ordered Hf0.5Zr0.5O2 (P-1), Si dopant on a Zr site, alloy with ordered site occupancies, growth conditions best suited to forming the defect, μ_Si − μ_Si(elemental) = -7.11 eV, μ_Zr − μ_Zr(elemental) = -9.04 eV by r²SCAN with HSE06 band edges (remark: not checked against measurements) → formation energy with Fermi level in mid gap 2.79 eV